rVV10 predicts that C12H10Br2CdN2O4 in P-1, no. 2 has an average electron effective mass of 5.21 mₑ.